With DFT (r2SCAN), we obtain for the O_As–N_As complex in zinc-blende GaAs in No. 216 (charge +1, Cs symmetry, local vibrational mode: the 3rd highest of 6, shared by the defect's N and O) a harmonic frequency ω of 412 cm⁻¹, a harmonic frequency calculated in the 64-atom host supercell with one k-point of 415 cm⁻¹, a harmonic vibrational frequency with the defect's ¹⁴N replaced by ¹⁵N of 410 cm⁻¹ and a harmonic vibrational frequency with ¹⁸O substituted for ¹⁶O at the defect O atom of 407 cm⁻¹.

Calculations on an O atom (bonded to 3 In and 1 Ga; 2.78 Å from the defect) at an O vacancy holding one H (charge +1; as H on metal; the missing O was bonded to 2 In and 1 Ga; nearest metals Ga at 1.9 Å, In at 2.1 Å, In at 2.4 Å, Ga at 3.0 Å and In at 3.1 Å) in amorphous In-Ga mixed oxide with a molar In-to-Ga ratio of 2:1 with HSE06 on r²SCAN geometries (remark: such values missed their lab check; a learned potential made the glass) yield a C_Q (e²qQ/h) of ¹⁷O of 2.53 MHz.

With r²SCAN with semicore states, we obtain for an O atom (bonded to 1 In, 1 Ga and 1 Zn at 1.83 to 2.06 Å) in amorphous In-Ga-Zn oxide (In:Ga:Zn = 1:3:2) (defect-free, quenched sample 6) (remark: such values missed their lab check; a learned potential made the glass) a C_Q (e²qQ/h) of ¹⁷O of 5.99 MHz.

With PBEsol on r²SCAN geometries, we obtain for Ta_Nb in tetragonal Al3Nb in No. 139 (element-rich limits at μ_i = μ_i(pure element) or where a vacancy formation energy reaches zero, other compounds neglected) (remark: not checked against measurements) a defect formation energy of dissolved Ta, Nb-rich chemical potentials, bulk Ta reference of 0.41 eV and a defect formation energy of dissolved Ta, Al-rich chemical potentials, bulk Ta reference of -1.29 eV.

Calculations on near-interfacial V_O (H added) in HfO2/Si(001) (a-HfO2, 6.5 Å from interface 1 = upper Si(001) surface in contact with HfO2) with hybrid DFT (HSE06) (remark: one site in one model; a lower structure may be missing; the passivant doesn't stay bonded at the defect; its depth differs with its charge; not checked against measurements) yield an energy required to remove the H atom to a free neutral atom at fixed defect charge +2 of 1.87 eV.

With r²SCAN+rVV10, we obtain for a C atom (in C3H7O; bonded to 3 H and C; one of 2 alike) of reacted iPrOH (split into C3H7O (on Ti) and H (on Ti)) on pristine Ti(0001) (coverage 0.84 × 10¹⁴ cm⁻²) (remark: other products may be lower) a bond distance R(C–H) of 1.09 Å, a C-C bond distance of 1.51 Å and a z coordinate relative to the highest non-hydrogen atom of the slab without adsorbate of 3.4 Å.

Calculations on the CH3F* → CH3* + F* step on Al-terminated D0₂₃-ZrAl3(110) with harmonic transition-state theory on r²SCAN+rVV10//rev-vdW-DF2 (remark: the same calculation in rev-vdW-DF2 missed its lab check on barriers) yield a log10 of the forward rate constant in s⁻¹ at 200 °C of 8.2, a log10 of the forward rate constant in s⁻¹ at 300 °C of 9.1, a log10 of the forward rate constant in s⁻¹ at 400 °C of 9.7, a log10 of the reverse rate coefficient in s⁻¹ per surface site at 300 °C, for unit coverages of the reacting species of -13.4 and a log10 of the reactive sticking coefficient at 300 °C of -2.9.

With BEEF-vdW on rev-vdW-DF2 geometries, we obtain for an ordered monolayer of the alcohol C8H18O (R-OH → RO* + H*, R = octyl, H* on a surface anion) on pristine (110) surface of rutile SnO2 (4.66 molecules/nm², 2 per cell) (remark: this kind of calculation missed its lab check; sensitive to the slab's thickness; such changes were mostly too negative; protons moved, so the layer isn't quite the equation's product) a work function shift relative to the uncoated surface, from the vacuum potential step in the absence of band bending of -1.96 eV.